First-principles data

PBEsol predicts that NiCo$_{2}$Fe$_{3}$ (P2/m, monoclinic) has an average volume per atom of 11.0 A^3/atom.
HSE12s predicts that SnV$_{4}$Zr$_{4}$Ge$_{3}$ (I4mm, tetragonal) has a calculated band gap E$_{g}$ of 0.00 eV.
PBEsol predicts that ZnAgIn$_{2}$ (P4mm, tetragonal) (remark: doubtful) has a mean Fermi speed of 10.84 10⁵ m/s.
r2SCAN predicts that CuAgBr$_{6}$ (R-3, rhombohedral) has an average nearest-neighbor distance ⟨d$_{NN}$⟩ of 2.508 angstrom, a unit-cell parameter a of 6.649 angstrom, a lattice parameter c of 16.92 angstrom and a ⟨d$_{NN}$⟩ (Br site, 2-fold coordination) of 2.566 angstrom.